First-principles data

Compound & Space group & System & Functional & Remark & Result \\
\hline
Ta$_2$ZrK$_3$O$_9$ & P$\bar{3}$m1 & neutral vacant Ta site, 30-atom cell & optB86b-vdW & - & N(E) within ~0.4 eV of E$_F$ 0.394 states/eV per atom \\
Hf3Zr3NiBi2 & P31m & neutral Zr vacancy, 27-atom cell, from the pure elements & optB88-vdW & doubtful: it includes the strain energy of another functional's geometry & defect formation enthalpy ΔH$_f$ 2.0 eV \\
In$_3$CuRh$_2$La$_3$ & P$\bar{6}$2m & - & PET-OMAD-S (machine-learned potential) & - & V/N 22 Å^3/atom \\
Mo$_2$S$_2$SeTe & R3m & - & r²SCAN+rVV10 & - & E$_f$ -0.8 eV/atom \\
RuTaGe & P$\bar{6}$m2 & (11$\bar{2}$0) surface, 10.6 Å film & WC & - & N(E) within ~0.2 eV of E$_F$ 0.852 states/eV per atom \\
Mo$_{15}$Sr & R$\bar{3}$m & far pair & HSE06 & doubtful: it includes the strain energy of another functional's geometry & E(pair) − E(isolated defects) 0.180 eV \\
VMg$_2$O$_4$ & Fd$\bar{3}$m & Mg-site Au, 1 in 8 & rVV10 & - & N(E) within ~0.4 eV of E$_F$ 0.331 states/eV per atom; spin polarisation of the electronic states near the Fermi level 93.83 %; net spin magnetic moment per cell 3.001 μB; maximum local spin moment 0.728 μB \\
AlFe$_3$Y$_2$ & P6$_3$/mmc & neutral Y-on-Fe antisite, 36-atom cell, from the pure elements & HSE06 & doubtful: it includes the strain energy of another functional's geometry & defect formation enthalpy ΔH$_f$ 2.5 eV \\
MoWTa$_2$Se$_8$ & P1 & Se-site S (site 7 of 8), 1 in 16 & HSE06 & doubtful: it includes the strain energy of another functional's geometry & substitution energy E$_{sub}$ -0.6 eV \\
AuMgSr$_2$ & - & (110) thin film, about 8 Å thick (on the ordered crystal's own axes) & PBEsol & - & work function φ 2.7 eV \\
Ni$_2$PtRh & P4mm & - & PBEsol & - & lowest Γ-point phonon frequency excluding acoustic modes (imaginary reported as negative) 117.5 cm^-1 \\
Sn$_2$Ga$_2$In$_3$ & C2/m & (1 0 0) surface, 10.2 Å film & HSE06 & doubtful: it includes the strain energy of another functional's geometry & specific surface energy 0.5 J m⁻² \\
Pb$_4$Ag$_3$ZnBa$_4$ & Imm2 & - & SevenNet-l3i5 (machine-learned potential) & - & VRH shear modulus G 12.79 GPa; Young's modulus (Voigt–Reuss–Hill average) 33.87 GPa; maximum zone-centre phonon frequency ω$_{max}$ of the modelled cell 118.8 cm^-1; energy relative to the composition-weighted average of BaZnPb and BaAgPb in their P63/mmc forms -1.582 meV/atom; isotropic Poisson ratio (VRH) 0.324; polycrystalline longitudinal elastic wave velocity v$_l$ 2.638 km s⁻¹ \\
ordered Sn$_{0.5}$Ge$_{0.125}$Si$_{0.375}$ & R3m & - & HSE12 & - & N(E) within ~0.4 eV of E$_F$ 0.103 states/eV per atom \\
Rh$_2$TaMg & P4/mmm & - & PBEsol & - & N(E) within ~0.4 eV of E$_F$ 0.722 states/eV per atom \\
TaZrN$_3$ & Pnma & (1 0 0) surface, 11.4 Å film & r²SCAN+rVV10+SOC & - & specific surface energy 1.5 J m⁻² \\